Calculated properties

melilite-type Nd2Be2SiO7, absolute temperature 600 K / DFT-r2SCAN / a-axis lattice thermal conductivity: 4.4 W/m-K / b-axis lattice thermal conductivity: 4.4 W/m-K / κ_L,c: 4.2 W/m-K
NH4AsO2 [P21/c] / r2SCAN and r2SCAN+rVV10 / frequency of the highest polar LO mode: 3230 cm^-1